hexagonal Sc2Sn3Zn6 (space group P-62m) was studied in DFT-r2SCAN (remark: metallic, and in good metals electrons carry most of the heat), where its bulk-to-shear modulus ratio equals 2.80, its longitudinal speed of sound equals 4.12 km/s, its transverse wave speed cT equals 2.03 km/s, its Debye velocity equals 2.27 km/s, its Debye temperature TD equals 252 K and its minimal lattice thermal conductivity (k_min) equals 0.63 W m-1 K-1.
Within DFT-r2SCAN, tetragonal LiN2Pa (space group I41/amd) is found to have a formation energy per atom of -1.61 eV atom⁻¹.
Within DFT-r2SCAN, monoclinic Ag3Au2In2 (space group C2/m) is found to have an electric field gradient (EFG) Vzz at indium nuclei of -3.19 ×10²¹ V/m², an indium electric field gradient (EFG) asymmetry parameter of 0.63, an unsigned quadrupole coupling constant (QCC) of In of 59.6 MHz and a highest nuclear quadrupole resonance frequency of indium of 9.61 MHz.
Within r2SCAN+U, triclinic CoNiO12V4 (space group P1) is found to have a single-crystal elastic constant C24 of 5.4 GPa, a single-crystal elastic constant C25 of -5.7 GPa, a single-crystal elastic constant C26 of 9.0 GPa, a single-crystal elastic constant C34 of 6.6 GPa, a single-crystal elastic constant C35 of 8.7 GPa and a single-crystal elastic constant C36 of -4.1 GPa.
monoclinic Co2Ge2NbV (space group Pm) was studied in DFT-r2SCAN, where its non-SOC r2SCAN band gap equals 0.94 eV.
Within DFT-r2SCAN, orthorhombic CaO5Se2 (space group Pbca) is found to have a single-crystal elastic constant C44 of 39.1 GPa, a single-crystal elastic constant C55 of 24.2 GPa and a single-crystal elastic constant C66 of 27.8 GPa.
tetragonal AuGe4Sr2Zn3 (space group P-4m2) was studied in DFT-r2SCAN, where its unscreened Drude plasma energy equals 4.26 eV, its lowest of the three principal unscreened plasma energies equals 3.41 eV, its lowest plasmon excitation energy equals 13.48 eV, its fraction of incident sunlight absorbed by an opaque specimen equals 41 %, its daylight transmittance of a 10 nm film equals 27 % and its width of the photon-energy range with hyperbolic dispersion equals 0.31 eV.
monoclinic CuPt3Rh4 (space group C2/m) was studied in DFT-r2SCAN, where its average QTAIM atomic volume of Rh equals 13.8 Å3, its average QTAIM atomic volume of Pt equals 15.8 Å3 and its average QTAIM atomic volume of Cu equals 10.2 Å3.